At the r2SCAN+rVV10 level, ordered CsRbTe$_{0.5}$Se$_{0.5}$ in P4mm, tetragonal shows a number of electrons in occupied 5p states per Cs atom of 6.0, a cesium 5p band centre (filled states only, valence band top at zero) of -8.49 eV, a number of electrons in occupied 4p states per Rb atom of 6.0, a rubidium 4p band centre (filled states only, valence band top at zero) of -10.90 eV, a number of electrons in occupied 5s states per Te atom of 1.8 and a tellurium 5s band centre (filled states only, valence band top at zero) of -8.75 eV.

According to DFT (r2SCAN), BaNi2AsP in I4mm has a number of electrons in occupied 4p states per As atom of 4.1, an occupied As 4p band center relative to the Fermi level of -3.72 eV, a number of electrons in occupied 3p states per P atom of 4.1 and an occupied P 3p band center relative to the Fermi level of -3.98 eV.

According to r2SCAN+rVV10, C$_{16}$H$_{18}$N$_{2}$O in P$\bar{1}$, triclinic has a number of electrons in occupied 2p states per C atom of 2.8, a carbon 2p band centre (filled states only, valence band top at zero) of -4.92 eV, a number of electrons in occupied 1s states per H atom of 0.7, a hydrogen 1s band centre (filled states only, valence band top at zero) of -5.61 eV, a number of electrons in occupied 2p states per O atom of 4.4 and an oxygen 2p band centre (filled states only, valence band top at zero) of -4.98 eV.

According to r2SCAN+rVV10, CaAc$_{4}$S$_{7}$ in Cm, monoclinic has a number of electrons in occupied 6d states per Ac atom of 1.7, a number of electrons in occupied 5f states per Ac atom of 0.5, an actinium 5f band centre (filled states only, valence band top at zero) of -2.33 eV, a number of electrons in occupied 3p states per S atom of 4.7 and a sulfur 3p band centre (filled states only, valence band top at zero) of -1.51 eV.

According to r2SCAN+rVV10, C$_{15}$H$_{15}$NO$_{4}$ in P$\bar{1}$, triclinic has a number of electrons in occupied 2p states per C atom of 2.7, a carbon 2p band centre (filled states only, valence band top at zero) of -5.23 eV, a number of electrons in occupied 1s states per H atom of 0.6, a hydrogen 1s band centre (filled states only, valence band top at zero) of -5.95 eV, a number of electrons in occupied 2p states per O atom of 4.6 and an oxygen 2p band centre (filled states only, valence band top at zero) of -4.56 eV.

At the r2SCAN+rVV10 level, Tl$_{2}$CdGeTe$_{4}$ in I$\bar{4}$2m, tetragonal shows a number of electrons in occupied 6s states per Tl atom of 1.9, a thallium 6s band centre (filled states only, valence band top at zero) of -4.96 eV, a number of electrons in occupied 6p states per Tl atom of 1.2, a number of electrons in occupied 4d states per Cd atom of 10, a cadmium 4d band centre (filled states only, valence band top at zero) of -8.67 eV and a number of electrons in occupied 4s states per Ge atom of 1.4.

At the DFT (r2SCAN) level, Rb$_{2}$LaAtO$_{6}$ in R$\bar{3}$m, rhombohedral shows a number of electrons in occupied 4p states per Rb atom of 6.0, a rubidium 4p band centre (filled states only, valence band top at zero) of -9.26 eV, a number of electrons in occupied 5d states per La atom of 1.2, a lanthanum 5d band centre (filled states only, valence band top at zero) of -2.63 eV, a number of electrons in occupied 4f states per La atom of 0.2 and a lanthanum 4f band centre (filled states only, valence band top at zero) of -1.62 eV.

According to DFT (r2SCAN), PdCu$_{2}$Au in Fm$\bar{3}$m, cubic has a number of electrons in occupied 4d states per Pd atom of 9.5, an occupied Pd 4d band center relative to the Fermi level of -2.76 eV, a number of electrons in occupied 3d states per Cu atom of 9.8, an occupied Cu 3d band center relative to the Fermi level of -2.37 eV, a number of electrons in occupied 5d states per Au atom of 9.7 and an occupied Au 5d band center relative to the Fermi level of -4.87 eV.

At the DFT (r2SCAN) level, Ti2Ni2Cu3 in C2/m shows a number of electrons in occupied 3d states per Ti atom of 3.0, an occupied Ti 3d band center relative to the Fermi level of -2.42 eV, a number of electrons in occupied 3d states per Ni atom of 8.8, an occupied Ni 3d band center relative to the Fermi level of -2.24 eV, a number of electrons in occupied 3d states per Cu atom of 9.7 and an occupied Cu 3d band center relative to the Fermi level of -3.58 eV.

At the DFT (r2SCAN) level, ordered Sn$_{0.25}$Ge$_{0.75}$O$_{2}$ in Immm, orthorhombic shows a number of electrons in occupied 5s states per Sn atom of 0.6, a tin 5s band centre (filled states only, valence band top at zero) of -7.19 eV, a number of electrons in occupied 5p states per Sn atom of 0.9, a tin 5p band centre (filled states only, valence band top at zero) of -4.55 eV, a number of electrons in occupied 4s states per Ge atom of 0.6 and a germanium 4s band centre (filled states only, valence band top at zero) of -8.31 eV.

At the r2SCAN+rVV10 level, Ba$_{2}$ZnSbTe$_{5}$ in Cmc2$_{1}$, orthorhombic shows a number of electrons in occupied 5p states per Ba atom of 6.0, an occupied Ba 5p band center relative to the Fermi level of -13.24 eV, a number of electrons in occupied 3d states per Zn atom of 10, an occupied Zn 3d band center relative to the Fermi level of -7.12 eV, a number of electrons in occupied 5s states per Sb atom of 1.9 and an occupied Sb 5s band center relative to the Fermi level of -9.04 eV.

According to DFT (r2SCAN), AgAuIn$_{2}$ in Amm2, orthorhombic has a number of electrons in occupied 4d states per Ag atom of 9.8, an occupied Ag 4d band center relative to the Fermi level of -5.28 eV, a number of electrons in occupied 5d states per Au atom of 9.6, an occupied Au 5d band center relative to the Fermi level of -4.86 eV, a number of electrons in occupied 5s states per In atom of 1.4 and an occupied In 5s band center relative to the Fermi level of -5.10 eV.

According to r2SCAN+rVV10, C$_{14}$H$_{14}$CdN$_{4}$O$_{4}$ in Iba2, orthorhombic has a number of electrons in occupied 2p states per N atom of 3.7, a nitrogen 2p band centre (filled states only, valence band top at zero) of -6.03 eV, a number of electrons in occupied 1s states per H atom of 0.6 and a hydrogen 1s band centre (filled states only, valence band top at zero) of -6.99 eV.

At the DFT (r2SCAN) level, copper(I) vanadate (Cu$_{3}$VO$_{4}$) in I$\bar{4}$2m, tetragonal shows a number of electrons in occupied 3d states per Cu atom of 9.7, a copper 3d band centre (filled states only, valence band top at zero) of -1.27 eV, a number of electrons in occupied 3d states per V atom of 3.1, a vanadium 3d band centre (filled states only, valence band top at zero) of -4.77 eV, a number of electrons in occupied 2p states per O atom of 5.0 and an oxygen 2p band centre (filled states only, valence band top at zero) of -5.84 eV.

At the DFT (r2SCAN) level, ScRhAl$_{5}$ in P4/mmm, tetragonal shows a number of electrons in occupied 3d states per Sc atom of 2.2, an occupied Sc 3d band center relative to the Fermi level of -2.15 eV, a number of electrons in occupied 4d states per Rh atom of 8.5, an occupied Rh 4d band center relative to the Fermi level of -3.59 eV, a number of electrons in occupied 3p states per Al atom of 2.1 and an occupied Al 3p band center relative to the Fermi level of -3.64 eV.

At the DFT (r2SCAN) level, dicalcium silicate (Ca$_{2}$SiO$_{4}$) in C2/c, monoclinic shows a number of electrons in occupied 3p states per Si atom of 0.9, a silicon 3p band centre (filled states only, valence band top at zero) of -3.31 eV, a number of electrons in occupied 2p states per O atom of 5.3 and an oxygen 2p band centre (filled states only, valence band top at zero) of -1.75 eV.